Calculated properties

Q: What does r2SCAN ΔSCF on r2SCAN+rVV10 geometries give for a surface Si atom (bonded to 3 O, and to C of the adsorbate; 2.3 Å below the adsorbate-free surface's top heavy atom) beside reacted CO (turned into C2H3O (with CH3 from the slab, on Si)) on CH₃-terminated α-cristobalite SiO₂(101) (4.9 Si-CH₃/nm²) (coverage 0.61 × 10¹⁴ cm⁻²) (remark: its lab check passed, but had no case like this; other products may be lower)?
A: The Si 2p3/2 core-level binding energy (CLBE, from the surface's pre-adsorption vacuum level, aligned to one measured peak) is 107.11 eV, the binding energy offset of the silicon 2p3/2 photoemission peak from the substrate's own peak is -0.36 eV, the Si 2p3/2 XPS shift due to initial-state effects, measured from the substrate's own peak is -0.17 eV and the final-state contribution to the Si 2p3/2 core-level shift relative to the substrate peak is -0.19 eV.

Q: What does PBEsol ΔSCF on r2SCAN+rVV10 geometries give for a Si atom (in C3H9Si; bonded to 3 C, and to Si of the surface) of the adsorbed product of the step Si-H* + SiMe3(NMe2) → Si-SiMe3* + HNMe2 on H–Si(111) (one Si–H bond per top-layer atom) (coverage 0.87 × 10¹⁴ cm⁻²) (remark: its lab check passed, but had no case like this; the product may have lower forms)?
A: The Si 2p3/2 core-level binding energy (CLBE, from the surface's pre-adsorption vacuum level, aligned to one measured peak) is 104.60 eV and the binding energy offset of the silicon 2p3/2 photoemission peak from the substrate's own peak is 0.47 eV.